Simulation summary

cobalt vanadium oxide CoVO4 (Cmcm, No. 63), at a temperature of 300 K by r2SCAN+U => lattice component of thermal conductivity (κl) 35 W/(m K), isotopically pure lattice thermal conductivity 35 W/(m K), lattice thermal conductivity of a polycrystal with 100 nm grains 18 W/(m K), lattice contribution to the thermal diffusivity 13 mm²/s, isochoric heat capacity Cv 2.67 MJ/(m³ K), heat-capacity-weighted anharmonic linewidth (% of frequency) 0.70
Fe3Cu2Sr4O8Se2 (I4/mmm, No. 139) by r²SCAN => mean vibrational wavenumber of the Sr sublattice 131 cm^-1, mean vibrational wavenumber of the Cu sublattice 111 cm^-1, mean vibrational wavenumber of the Fe sublattice 258 cm^-1, mean vibrational wavenumber of the O sublattice 365 cm^-1, mean vibrational wavenumber of the Se sublattice 142 cm^-1
CaIn2P2 (R-3m) by r2SCAN+rVV10 => one-dimensional rms displacement of Ca atoms at 298 K 0.098 Å, one-dimensional rms displacement of In atoms at 298 K 0.095 Å, one-dimensional rms displacement of P atoms at 298 K 0.088 Å
tantalum platinum sulfide Ta2Pt3S8 (Pbam, No. 55) by r²SCAN => Raman shift Δν̃ of the most intense peak 283 cm^-1, integrated intensity of the strongest Raman line as a percentage of the total 21, scattering efficiency per unit path length and solid angle of the strongest Raman peak 8400 ×10⁻⁹ per cm per sr, Raman efficiency summed over all modes 39000 ×10⁻⁹ per cm per sr, average high-frequency dielectric constant ε∞ 10.28
cesium lithium manganese oxide Cs2LiMnO4 (Cmc21, No. 36) by r2SCAN+U => RMS atomic displacement (Cs, a axis, 298 K) 0.127 Å, b-axis RMS displacement of Cs at 298 K 0.145 Å, square root of the c-axis mean-square displacement (MSD) of Cs at 298 K 0.140 Å, RMS atomic displacement (Li, a axis, 298 K) 0.125 Å, b-axis RMS displacement of Li at 298 K 0.140 Å, square root of the c-axis mean-square displacement (MSD) of Li at 298 K 0.126 Å
NaBO2 (R-3c) by r²SCAN => square root of the c-axis mean-square displacement (MSD) of Na at 298 K 0.126 Å, square root of the mean-square displacement (MSD) of Na along an axis normal to c at 298 K 0.124 Å, square root of the c-axis mean-square displacement (MSD) of B at 298 K 0.112 Å, square root of the mean-square displacement (MSD) of B along an axis normal to c at 298 K 0.091 Å, square root of the c-axis mean-square displacement (MSD) of O at 298 K 0.144 Å, square root of the mean-square displacement (MSD) of O along an axis normal to c at 298 K 0.100 Å
Cs4CaNi3F12 (R-3m), at 300 K by r2SCAN+U => lattice component of thermal conductivity (κl) 1.9 W/(m K), isotopically pure lattice thermal conductivity 1.9 W/(m K), lattice thermal conductivity of a polycrystal with 100 nm grains 1.5 W/(m K), lattice contribution to the thermal diffusivity 0.84 mm²/s, isochoric heat capacity Cv 2.21 MJ/(m³ K), heat-capacity-weighted anharmonic linewidth (% of frequency) 3.1
calcium manganese tin oxide CaMnSnO4 (Imma, No. 74) by r2SCAN+U and HSE06 => high-frequency relative permittivity 3.47, vibrational part of the static dielectric constant 6.64, index of refraction (n) 1.86, birefringence 0.074, below-bandgap Fresnel reflectance 0.091, electronic polarizability 10.3 Å³ per formula unit